Q: What does r2SCAN on r2SCAN+rVV10 geometries give for a C atom (in C2H5; bonded to 2 H and C, and to Al of the surface) of reacted ZnEt2 (split into C2H5Zn (on F) and C2H5 (on Al)) on (0001) surface of AlN with three fluorine atoms for every four outermost aluminum atoms (θ = 1.00 nm⁻²) (remark: the slab has an unscreened polarization field; other products may be lower)?
A: The Q_Bader of C (ground state) is -0.67 e, the C Bader charge (core-hole state, incl. hole charge) is -1.31 e and the change in adsorbate Bader electron population from the ground state to the core-hole state (overestimates electron transfer) is 0.20.

Task: estimate the optB86b-vdW on r2SCAN geometries result for vacancy-assisted rhodium migration in tetragonal Ti2N in P42/mnm (Ti-site substitutional–vacancy pair, vacancy also on the Ti site) (remark: the same calculation in r2SCAN missed its lab check).
Answer: Q at fixed vacancy concentration 1.68 eV

Q: What does harmonic transition-state theory on RPBE//rev-vdW-DF2 give for Hf(CH2)(CH3)(ads) → Hf(CH3)(ads) + CH2(ads) on HfSi(210) (Si termination, cell axes b < c < a)?
A: The log₁₀ of the forward rate constant k_f (s⁻¹) at 200 °C is 1.4, the log₁₀ of the forward rate constant k_f (s⁻¹) at 300 °C is 3.3, the log₁₀ of the forward rate constant k_f (s⁻¹) at 400 °C is 4.7 and the common logarithm of the rate constant of the back reaction in s⁻¹ per site, at 300 °C and unit coverages is 7.5.

Q: What does HSE06 give for carbon at the oxygen position next to copper at an interstitial site in α-Al2O3 in R-3c (charge 0, spin 1/2, about C1 symmetry, nucleus: Al with 5 O at 1.87 to 2.04 Å and 1 C at 1.97 Å, 3.55 Å from the atom with the most spin) (remark: the isotropic part lacks core polarization)?
A: The ²⁷Al isotropic hyperfine coupling constant is 42.2 MHz and the ²⁷Al anisotropic hyperfine constant b (A∥ = a + 2b) is 3.91 MHz.

Q: What does r2SCAN on PBEsol geometries give for randomly distributed substitutional Ar on Co sites in cubic CoSi2 in Fm-3m (Co-site fraction 9%, overall site fraction 2.9/100) (remark: many defects may have changed form on relaxing)?
A: The DOS at E_F is 0.24 states/(eV atom).

Q: What does r2SCAN with HSE06 band edges give for vanadium (V, which isn't a vacancy) on Si's site in Si2CN4 in Aea2 (with chemical potentials relative to the elements of -2.71 eV for V and -2.98 eV for Si) (remark: the host itself is unstable; the chemical potentials are unsure; an unsure finite-size correction; not checked against measurements)?
A: The formation energy in the -3 charge state with the Fermi level at the valence band maximum is 16.30 eV.

Task: estimate the PBEsol on HSE06 geometries result for calcium at the gallium position next to germanium at the gallium position in wurtzite GaN (charge +1, spin 1/2, about C1 symmetry, nucleus: Ga with 4 N at 1.92 to 1.96 Å, 1.96 Å from the atom with the most spin, the higher in isotropic coupling's size of 2 such) (remark: the isotropic part lacks core polarization).
Answer: isotropic hf interaction constant a of ⁶⁹Ga -56.0 MHz and ⁶⁹Ga anisotropic hyperfine parameter b (A∥ = a + 2b) 2.34 MHz

Q: What does HSE06-D3(BJ)//r2SCAN+rVV10 give for the reaction O-InMe2* + N2O → O-InMe(OMe)* + N2 (oxidant's insertion; following O-H* + InMe3 → O-InMe2* + CH4; the grafted In is bonded to one O and one OH of the surface) on hydroxylated bixbyite In2O3(111), with 3.4 bridging OH per nm² (1.78 nm² cell) (remark: not checked against measurements)?
A: The reactant E_ad (negative for exothermic adsorption) is -0.36 eV, the overall reaction energy ΔE (isolated reactants → isolated products) is -2.65 eV, the reaction energy from isolated reactants to adsorbed products (before desorption) is -2.81 eV and the desorption energy of the gas-phase product is 0.16 eV.